α-cristobalite SiO2(101) with 4.9 single silanols per nm², C atom (in C6H19AlN3; bonded to 3 H and N; C-N 1.48 Å; one of 2 alike) of reacted Al(NMe2)3 (turned into C6H19AlN3 (with H from the slab, on O)), coverage 0.61 per nm² by PBEsol ΔSCF on r²SCAN+rVV10 geometries (remark: not checked against measurements; other products may be lower) -> core-level C 1s binding-energy shift (relative to C bonded to 3 H and N in gaseous Al(NMe2)3) 0.72 eV
adsorbate-free Ru(0001), C atom (in C9H10O3Ru; bonded to 2 H and C, and to 3 Ru of the surface) of reacted tricarbonyl(2,3-dimethylbutadiene)ruthenium (split into C8H10O2Ru (on Ru) and CO (on Ru)), 0.99 nm⁻² coverage by PBEsol ΔSCF on r²SCAN+rVV10 geometries (remark: not checked against measurements; other products may be lower) -> core-level C 1s binding-energy shift (relative to C bonded to 2 H, C and Ru in gaseous Ru(dmbd)(CO)3, after adding the adsorbate-free surface's work function) -0.01 eV